{"compound": "BaSrZnAl intermetallic", "space_group": "R3m", "system": "(11-20) face, 8.9 Å thick", "method": "r2SCAN meta-GGA", "average distance from each atom to its closest neighbor [Å]": 2.927, "separation of the film's two opposite outermost atomic planes [Å]": 7.234, "minimum distance between any two atoms [Å]": 2.473}
{"compound": "Ta2Mo5", "space_group": "R-3m", "system": "(10-11) surface, 7.6 Å film", "method": "r2SCAN meta-GGA", "electron work function [eV]": 4.0}
{"compound": "KAuCl2 (potassium gold chloride)", "space_group": "C2/m", "system": "(100) face, 12.2 Å thick", "method": "mBEEF", "ionisation energy [eV]": 6.8}
{"compound": "Ta2WV3C6 (tantalum tungsten vanadium carbide)", "space_group": "P-1", "system": "Cr_V center (site 2 of 2), sublattice concentration 1/6", "method": "r2SCAN meta-GGA", "remark": "doubtful", "electronic DOS in a window of about ±0.4 eV centered on the Fermi energy [states/eV per atom]": 0.384, "near-E_F spin polarization [%]": -5.56, "net spin magnetization integrated over the cell [μ_B]": 1.248, "largest single-site spin moment (m_max) [μ_B]": 2.186}
{"compound": "YFe4As2 (yttrium iron arsenide)", "space_group": "P4_2/mnm", "system": "Si_As center, sublattice concentration 1/8", "method": "PBEsol+DMFT", "largest long-lived d-shell local moment in the paramagnetic state [μ_B]": 1.481, "largest instantaneous d-shell moment m_inst [μ_B]": 2.237}
{"compound": "CaPt2In", "space_group": "P63/mmc", "system": "(10-10) surface, 3.9 Å film", "method": "DFT (PBEsol)", "electron work function [eV]": 3.5}
{"compound": "copper germanium telluride", "space_group": "Cm", "system": "Sn_Te center (next to 2 Cu and 2 Ge), sublattice concentration 1/15", "method": "DFT (PBEsol)", "electronic DOS in a window of about ±0.4 eV centered on the Fermi energy [states/eV per atom]": 0.269}
{"compound": "Bi2Sb2S3Te3", "space_group": "P2/m", "method": "HISS", "calculated lowest direct band-gap energy E_dir [eV]": 0.514}
{"compound": "Ru5Ir4 intermetallic", "space_group": "I4/mmm", "system": "(100) face, 4.0 Å thick", "method": "DFT-LDA", "electron work function [eV]": 4.4}
{"compound": "rutile-type ruthenia", "system": "Re_Ru center, sublattice concentration 1/8", "method": "r2SCAN meta-GGA", "near-E_F spin polarization [%]": 3.88}
{"compound": "LaCoIrGe2 (lanthanum cobalt iridium germanide)", "space_group": "I-4m2", "system": "(100) face, 4.1 Å thick", "method": "r2SCAN meta-GGA", "average distance from each atom to its closest neighbor [Å]": 2.408, "separation of the film's two opposite outermost atomic planes [Å]": 3.310, "minimum distance between any two atoms [Å]": 2.364}
{"compound": "HfInSe2", "space_group": "R3m", "system": "(11-20) surface, 7.2 Å film", "method": "DFT (PBEsol)", "surface energy per unit area [J/m²]": 0.7}
{"compound": "CaPd4P2 (calcium palladium phosphide)", "space_group": "P4_2/mnm", "system": "(001) face, 7.4 Å thick", "method": "HISS", "electron work function [eV]": 4.2}
{"compound": "TiNb7", "space_group": "I4/mmm", "system": "(100) surface, 9.2 Å film", "method": "AM05", "electronic DOS in a window of about ±0.2 eV centered on the Fermi energy [states/eV per atom]": 1.490}
{"compound": "IrRh2Co4", "space_group": "C2/m", "system": "(100) surface, 4.2 Å film", "method": "DFT-LDA", "electron work function [eV]": 4.7}
{"compound": "BaSrRu2O6 (barium strontium ruthenium oxide)", "space_group": "Imm2", "method": "optB88-vdW", "remark": "doubtful: it includes the strain energy of another functional's geometry", "heat of formation [eV per atom]": -2.2}